pristine W(110), surface W atom (bonded to 10 W, and to N of the adsorbate; 0.1 Å above the adsorbate-free surface's top heavy atom; one of 2 alike) beside intact adsorbed NH2, coverage 0.88 per nm² by r2SCAN ΔSCF on r2SCAN+rVV10 geometries (remark: its lab check passed, but had no case like this; at best metastable, as a reacted form is lower) → W 4f7/2 BE (vs. E_F, one-point calibration to experiment) 31.29 eV, W 4f7/2 binding energy shift relative to the substrate peak -0.10 eV, W 4f7/2 CLS in the initial-state approximation, relative to the substrate peak 0.06 eV, core-hole screening contribution to the W 4f7/2 BE shift relative to the substrate signal -0.16 eV